Simulation summary

Formula & System & Theory & Remark & Activation energy for molecular desorption from the Arrhenius equation at 250 °C [eV] & log10 k$_{des}$ (k$_{des}$ in s⁻¹) for desorption of the intact molecule at 150 °C & log10 k$_{des}$ (k$_{des}$ in s⁻¹) for desorption of the intact molecule at 250 °C & log10 k$_{des}$ (k$_{des}$ in s⁻¹) for desorption of the intact molecule at 350 °C \\
\hline
a-HfO$_{2}$ with an OH site density of 6.7 sites/nm² & (cyclopentadienyl)trimethoxohafnium adsorbed on a full inhibitor layer of aniline (bound by aniline + OH* → C6H6N* + H2O; 4.2 per nm²), less one molecule per cell,, slab cell with a surface area of 1.19 nm² & transition-state theory on optB88-vdW//r²SCAN+rVV10 & not checked against measurements; it binds more strongly between the inhibitors; one patch of a glass that a learned potential made; rates may be too high at low temperature; with estimated vibrations & 1.10 & 5.2 & 7.7 & 9.4 \\